First-principles data

Task: estimate the r2SCAN result for Pb3Cd2Te5 (R-3m).
Answer: volume 32.1 Å³ per atom

Q: What does PBEsol give for BaPtTeS₆ (P3̄1m, No. 162)?
A: The volume is 25.9 Å³ per atom.

Q: What does LDA give for Fe₄IrNiSi₂ (iron iridium nickel silicide) (P4̄m2, No. 115)?
A: The volume is 11.0 Å³ per atom.

Q: What does r2SCAN give for Pb2Mg4SSe5 (P3m1)?
A: The volume is 29.2 Å³ per atom.

Q: What does PBEsol give for NaAuC₂ (sodium gold carbide) (P4/mmm, No. 123) (ε_biax = +2% in the (001) plane)?
A: The volume is 18.7 Å³ per atom.

Task: estimate the SOGGA result for Cd₂Zn₃Se₃Te₂ (R3m, No. 160) (under 1.5 GPa).
Answer: volume 25.9 Å³ per atom

Task: estimate the HSE06 result for Rh7Ag (Fm-3m).
Answer: volume 13.9 Å³ per atom

Task: estimate the HSE06 result for U₂PtC₂ (uranium platinum carbide) (I4/mmm, No. 139) (remark: doubtful).
Answer: volume 16.3 Å³ per atom